the aqueous Si-Si cleavage reaction between HCl and the Si(SiH3)F2-SiH3 cluster model of silicon (extra explicit H2O: 3, etchant: 1 mol/L, preassociated, mechanism: associative, path: alternative to lowest found) was studied in LC-ωPBE-D3(BJ)/SMD//B3LYP-D4 (remark: this method missed its lab check; rough, as a constrained structure stands in for a saddle), where its Gibbs free energy barrier at 25 °C (largest rise from the reactants or any preceding minimum) equals 133.4 kJ mol⁻¹.
HF attack on a Si(GeH3)F2-GeH3 cluster representing SiGe with Si–Ge bond rupture in aqueous medium (3 additional explicit water molecules, 1 M etchant, associative pathway, not the lowest path found) was studied in PBE0-D3(BJ)/SMD//B3LYP-D4 (remark: this method missed its lab check; ωB97M-V's barriers for Ge and SiGe are far above those from measured etch rates), where its Gibbs free energy barrier at 25 °C (largest rise from the reactants or any preceding minimum) equals 69.8 kJ mol⁻¹.
Within DLPNO-CCSD(T)/CBS//B3LYP-D4 plus ωB97M-V/SMD solvation, the aqueous cleavage of the Si-O bond of Si(CH3)2(OH)-OH (a cluster model of a low-k organosilicate) by HF with H3O⁺ (3 further explicit waters, etchant at 1 mol/L, its parts already together, direct path with no adduct) (remark: this method missed its lab check) is found to have a Gibbs free energy barrier at 25 °C (largest rise from the reactants or any preceding minimum) of 64.8 kJ mol⁻¹ and a per-bond log10 TST rate (rate in s⁻¹) for 1 M preassociated etchant at T = 25 °C of 1.4.
the aqueous cleavage of the Ge-Ge bond of Ge(GeH3)(OH)2-GeH3 (a cluster model of germanium) by water (helped by F⁻) (3 additional explicit water molecules, 1 M etchant, associative pathway, not the lowest path found) was studied in ωB97M-V/SMD//B3LYP-D4 (remark: this method missed its lab check; ωB97M-V's barriers for Ge and SiGe are far above those from measured etch rates), where its Gibbs free energy barrier at 25 °C (largest rise from the reactants or any preceding minimum) equals 116.0 kJ mol⁻¹.
Within LC-ωPBE-D3(BJ)/SMD//B3LYP-D4, the aqueous cleavage of the Si-Ge bond of Si(OSiH3)3-GeH3 (a cluster model of SiGe under its native oxide) by HF (3 extra explicit H2O, [etchant] = 1 M, associative pathway) (remark: this method missed its lab check; ωB97M-V's barriers for Ge and SiGe are far above those from measured etch rates) is found to have a Gibbs free energy barrier at 25 °C (largest rise from the reactants or any preceding minimum) of 94.7 kJ mol⁻¹ and a log10(k_Eyring/s⁻¹) per bond at 25 °C with 1 mol/L etchant of -3.8.
Within LC-ωPBE-D3(BJ)/SMD//B3LYP-D4, the aqueous reaction in which the HO2⁻ anion oxidizes the germanium–silicon bond of the SiGe model cluster Ge(SiH3)2(OH)-SiH3 (explicit solvation by 3 extra H2O, etchant conc. 1 M, nonconcerted oxidation, alternate mechanism to the lowest found) (remark: this method missed its lab check; ωB97M-V's barriers for Ge and SiGe are far above those from measured etch rates) is found to have a Gibbs free energy barrier at 25 °C (largest rise from the reactants or any preceding minimum) of 64.3 kJ mol⁻¹.
the aqueous cleavage of the Si-O bond of Si(OH)2-O in the ring Si(OH)2O(SiH2O)4 (a cluster model of SiO2) by water (3 further explicit waters, in pure water, associative path) was studied in ωB97M-V/SMD//B3LYP-D4 (remark: this method missed its lab check), where its Gibbs free energy barrier at 25 °C (largest rise from the reactants or any preceding minimum) equals 80.3 kJ mol⁻¹ and its log10(k_Eyring/s⁻¹) per bond at 25 °C in pure water equals -1.3.
the aqueous cleavage of the In-Sb bond of In(OH)2(H2O)-SbH2 (a cluster model of InSb) by OH⁻ (3 further explicit waters, etchant at 1 mol/L, hydrolysis) was studied in LC-ωPBE-D3(BJ)/SMD//B3LYP-D4 (remark: this method missed its lab check; the metal has fewer neighbors than in many solids, so may react far more easily than its film; the metal may hold too few waters; ωB97M-V's barriers on metals are below measured ones), where its Gibbs free energy barrier at 25 °C (largest rise from the reactants or any preceding minimum) equals 120.9 kJ mol⁻¹ and its log10(k_Eyring/s⁻¹) per bond at 25 °C with 1 mol/L etchant equals -8.4.
Within ωB97M-V/SMD//B3LYP-D4, the aqueous cleavage of the Si-O bond of Si(OSi(OH)3)2F-OSi(OH)3 (a cluster model of SiO2) by HF with H3O⁺ (associative route in 1 M pre-associated etchant with 3 extra explicit solvent waters) (remark: this method missed its lab check) is found to have a Gibbs free energy barrier at 25 °C (largest rise from the reactants or any preceding minimum) of 67.8 kJ mol⁻¹ and a per-bond log10 TST rate (rate in s⁻¹) for 1 M preassociated etchant at T = 25 °C of 0.9.
the aqueous cleavage of the Si-O bond of Si(OH)F2-OSiH3 (a cluster model of SiO2) by HF with HCl (3 further explicit waters, etchant at 1 mol/L, its parts already together, associative path) was studied in ωB97M-V/C-PCM//B3LYP-D4 (remark: this method missed its lab check), where its Gibbs free energy barrier at 25 °C (largest rise from the reactants or any preceding minimum) equals 53.2 kJ mol⁻¹ and its per-bond log10 TST rate (rate in s⁻¹) for 1 M preassociated etchant at T = 25 °C equals 3.5.
the aqueous cleavage of the Y-O bond of Y(OH)2(H2O)-OSi(OH)3 (a cluster model of a silicate of Y) by H3PO4 (3 further explicit waters, etchant at 1 mol/L, an alternative to the lowest path found, a path on which the metal first binds the new group) was studied in ωB97M-V/C-PCM//B3LYP-D4 (remark: this method missed its lab check; the metal has fewer neighbors than in many solids, so may react far more easily than its film; the metal may hold too few waters; ωB97M-V's barriers on metals are below measured ones; forms with a further bridge, which can be much lower, were left out), where its Gibbs free energy barrier at 25 °C (largest rise from the reactants or any preceding minimum) equals 94.2 kJ mol⁻¹.
the aqueous cleavage of the Si-N bond of Si(NHSiH3)F2-NHSiH3 (a cluster model of silicon nitride) by water (helped by H3PO4) (3 further explicit waters, etchant at 1 mol/L, associative path) was studied in ωB97M-V/C-PCM//B3LYP-D4 (remark: this method missed its lab check; ωB97M-V's Si-N barriers are far below those from measured etch rates), where its Gibbs free energy barrier at 25 °C (largest rise from the reactants or any preceding minimum) equals 74.6 kJ mol⁻¹ and its log10(k_Eyring/s⁻¹) per bond at 25 °C with 1 mol/L etchant equals -0.3.
Within r²SCAN-D4/SMD//B3LYP-D4, the aqueous cleavage of the B-O bond of [B(OH)F2-OSiH3]⁻ (a cluster model of borosilicate glass) by HF with H3O⁺ (3 further explicit waters, etchant at 1 mol/L, its parts already together, dissociative path) (remark: this method missed its lab check) is found to have a Gibbs free energy barrier at 25 °C (largest rise from the reactants or any preceding minimum) of 47.6 kJ mol⁻¹ and a per-bond log10 TST rate (rate in s⁻¹) for 1 M preassociated etchant at T = 25 °C of 4.5.
NH3-assisted hydrolysis of the Si–N bond in the silicon nitride cluster model Si(NH2)2(OH)-NHSiH3 in aqueous solution (3 extra explicit H2O, [etchant] = 1 M, associative pathway) was studied in ωB97M-V/SMD//B3LYP-D4 (remark: this method missed its lab check; ωB97M-V's Si-N barriers are far below those from measured etch rates), where its Gibbs free energy barrier at 25 °C (largest rise from the reactants or any preceding minimum) equals 57.4 kJ mol⁻¹, its log10(k_Eyring/s⁻¹) per bond at 25 °C with 1 mol/L etchant equals 2.7 and its log_10 of the per-bond second-order Eyring rate constant (M⁻¹ s⁻¹) at 25 °C in the dilute limit equals 2.7.
Within ωB97M-V/SMD//B3LYP-D4, the aqueous cleavage of the Si-Ge bond of Si(OSiH3)(GeH3)2-GeH3 (a cluster model of SiGe under its native oxide) by water (direct reaction in pure water with 3 more waters included explicitly, no intermediate adduct) (remark: this method missed its lab check; ωB97M-V's barriers for Ge and SiGe are far above those from measured etch rates) is found to have a Gibbs free energy barrier at 25 °C (largest rise from the reactants or any preceding minimum) of 86.2 kJ mol⁻¹ and a log10(k_Eyring/s⁻¹) per bond at 25 °C in pure water of -2.3.
aqueous Ge-O scission with H2PO4⁻ as the etching species (Ge(OH)3-OGe(OH)3 cluster for GeO2) (3 additional explicit water molecules, 1 M etchant, associative pathway, not the lowest path found) was studied in ωB97M-V/C-PCM//B3LYP-D4 (remark: this method missed its lab check), where its Gibbs free energy barrier at 25 °C (largest rise from the reactants or any preceding minimum) equals 43.3 kJ mol⁻¹.